formula  space group  method  atomic volume [Å3/atom]
lanthanum silver fluoride (LaAgF4)  P4/mmm, No. 123  LDA  14.9
TaVCrRu  P4mm  optB88-vdW  14.1
TiSi5Mo2Ru4  I4/mmm  PBEsol  13.0
ordered W1.5Mo0.5Rh  Fmm2, No. 42  PET-MAD-S 1.6 (machine-learned potential)  15.8
NaSbW2O8  I-4  PET-OMAD-S (machine-learned potential)  12.7
ordered In0.5Ga0.5Pd  Cmcm, No. 63  PET-OMat-S (machine-learned potential)  16.7
V4PdZn intermetallic  P4/mmm, No. 123  r2SCAN  13.6
CdKSbBrF5  P1, No. 1  PBEsol  22.1
Au2Ca2AsP  Cm, No. 8  AM05  21.4
tantalum niobium gallium boride (Ta3NbGa2B2)  Cm, No. 8  HISS  14.8
TiNbWAl intermetallic  P4mm, No. 99  PBEsol  16.1
rubidium sodium silver oxide (RbNa2AgO2)  Pnnm, No. 58  r2SCAN  18.9